HfF₄ (100), ligand transfer F* + SiI4 → I* + SiFI3, which hands I to a top Hf atom (originally bonded to 6 F), surface area of 1.52 nm² per cell by ωB97M-V//r2SCAN+rVV10 (remark: r2SCAN+rVV10 missed its lab check on barriers) => Ea from the adsorbed state 0.89 eV, transition-state energy relative to the separated reactants 0.16 eV, reverse activation barrier relative to the adsorbed products 0.94 eV
α-cristobalite SiO2(101) with 4.9 single silanols per nm², reaction O-Cu(dmap)* + H2O → O-Cu(OH)* + Hdmap (co-reactant's ligand exchange; following O-H* + Cu(dmap)2 → O-Cu(dmap)* + Hdmap; the grafted Cu is bonded to one O and one OH of the surface; dmap = 1-dimethylamino-2-propoxo), 1.63 nm² cell by rev-vdW-DF2//r2SCAN+rVV10 (remark: r2SCAN+rVV10 missed its lab check on barriers; the reference surface relaxed to a lower form) => Ea from the adsorbed state 0.91 eV, transition-state energy relative to the separated reactants 0.21 eV, Ea,rev (from adsorbed products) 0.36 eV, overall energy barrier including desorption (largest rise from any state to a later one) 2.03 eV
fluorinated α-phase Al₂O₃(0001) with 10.2 F per square nanometre, ligand transfer F* + CCl4 → Cl* + CFCl3, which hands Cl to a top Al atom (originally bonded to 2 O and 2 F), surface area of 1.37 nm² per cell by RPBE//r2SCAN+rVV10 (remark: r2SCAN+rVV10 missed its lab check on barriers; the starting site has a lower form) => Ea from the adsorbed state 0.67 eV, transition-state energy relative to the separated reactants 1.08 eV, reverse activation barrier relative to the adsorbed products 0.70 eV, overall barrier including desorption (largest rise from any state to a later one) 1.08 eV
otherwise adsorbate-free AlAs(110), reaction CH3* + H* → CH4(g) (recombinative desorption) at two top atoms that face each other across a trough (Al-CH3 and As-H), in-plane supercell area of 1.36 nm² by HSE06-D3(BJ)//r2SCAN+rVV10 (remark: r2SCAN+rVV10 missed its lab check on barriers) => Ea 1.10 eV, activation barrier for the reverse reaction, starting from the adsorbed products 1.68 eV
Si(100)-(2×1), with one Br on each dimer atom, etch step (*Si)2(*SiBr)SiBr + NH3(g) → (*Si)2(*SiBr)Si(NH2) + HBr(g) (NH3 replacing Br), 1.18 nm² cell by rev-vdW-DF2//r2SCAN+rVV10 (remark: r2SCAN+rVV10 missed its lab check on barriers) => Ea (from the adsorbed state) 0.42 eV, transition-state energy relative to the separated reactants 0.25 eV, reverse activation energy from an intermediate 0.26 eV, overall energy barrier (largest increase from any state to a subsequent one, including desorption) 0.59 eV
H-precovered GaN(0001̄), reaction InCH3(g) + H* → InH(CH3)* (insertion in a surface bond) at a surface N atom, H adatoms at 0.75 per surface atom, 1.05 nm² cell by ωB97M-V//r2SCAN+rVV10 (remark: not checked against measurements) => Ea from the adsorbed state 1.78 eV, transition-state energy relative to the separated reactants 0.55 eV, activation energy for the back reaction 1.47 eV
Al₃O₃N (amorphous), reaction Al-N + NH3 → Al-NH2 + H-N of one molecule with one Al-N bond, at a representative 1.91 Å Al–N bond, with the attacked Al coordinated by 1 O and 3 N, and the leaving N by 4 Al at 87°, 113° and 114° to that bond by r2SCAN on r2SCAN+rVV10 geometries (remark: barely checked against measurements; a learned potential made the glass; other bonds change too; probably about 0.2 eV too low, to judge by coupled cluster on molecules; the search is unsure in glasses with a metal; includes the molecule's move from another atom, where it may react more easily; the attacked bond doesn't fully break) => energy barrier relative to the most stable pre-reaction complex at the bond 1.47 eV
NH₂/NH-terminated β-Si₃N₄(0001) (6.0 NH₂/nm², 6.0 NH/nm²), etch step (*N)2(*NH)SnF + HF(g) + H2O(g) → (*N)2SnF2···*NH2 + H2O(g) (HF adding across the Sn-N back bond (to *NH), with H2O as the proton's relay; Sn in place of the reacting Si atom), simulation cell of 1.50 nm² by r2SCAN+rVV10 (remark: this method missed its lab check on barriers; a lower path may exist) => Ea (from the adsorbed state) 1.01 eV